We ran HISS on Li₂SiSe₂S (Cmc2₁) and found that its calculated bandgap energy Eg from HISS is 3.74 eV and its calculated HISS minimum direct gap minus fundamental gap is 0.22 eV. When ordered Ga₁.₇₅Al₀.₂₅O₃ (R3̄) is calculated with HISS, the calculated bandgap energy Eg from HISS is 6.19 eV. When LiMgBN2 (I-4m2) is calculated with HISS, the calculated bandgap energy Eg from HISS is 4.40 eV and the calculated HISS minimum direct gap minus fundamental gap is 0.76 eV. We ran HISS on Mo₆BiY₁₁Ba₁₈O₅₄ (P1̄) and found that its calculated bandgap energy Eg from HISS is 1.42 eV. We ran HISS on CdAs₂O₆ (P6₃/mcm) and found that its calculated bandgap energy Eg from HISS is 5.36 eV and its calculated HISS minimum direct gap minus fundamental gap is 0.08 eV. When Mg₂CaLi₂ON₂ (R3̄m) is calculated with HISS, the calculated bandgap energy Eg from HISS is 4.12 eV and the calculated HISS minimum direct gap minus fundamental gap is 0.00 eV.